{"formula": "Zr2NbCo4Ge4", "sg": "Imm2", "xc": "SevenNet-0 (machine-learned potential)", "bulk elastic modulus [GPa]": 154}
{"formula": "Nb4AlC2As", "sg": "P-6m2", "xc": "optB86b-vdW", "average DOS within approximately ±0.4 eV of the Fermi level [states/eV per atom]": 0.382}
{"formula": "Sc3Ir2Zn", "sg": "P4/mmm", "case": "(110) surface, 4.5 Å film", "xc": "PBEsol", "work function Φ [eV]": 3.62}
{"formula": "YPdGa2", "sg": "Cmcm", "case": "(010)-oriented surface, t_film = 15.0 Å", "xc": "r²SCAN", "avg. NN distance rNN [Å]": 2.680, "film thickness (nucleus to nucleus) [Å]": 13.16, "shortest interatomic contact [Å]": 2.556}
{"formula": "Sc4PdNi3", "sg": "R-3m", "xc": "PET-OMat-S (machine-learned potential)", "bulk elastic modulus [GPa]": 106}
{"formula": "MgCd3HgTe5", "sg": "Cm", "case": "(010)-oriented surface, t_film = 4.6 Å", "xc": "r²SCAN", "computed Eg^dir [eV]": 2.310}
{"formula": "Na4GaI5", "sg": "C2/m", "xc": "PET-OMat-S (machine-learned potential)", "lowest zone-center optical phonon frequency (negative if imaginary) [1/cm]": 35.67}
{"formula": "ZrNb2Si2C5", "sg": "P3m1", "xc": "WC", "average DOS within approximately ±0.4 eV of the Fermi level [states/eV per atom]": 0.304}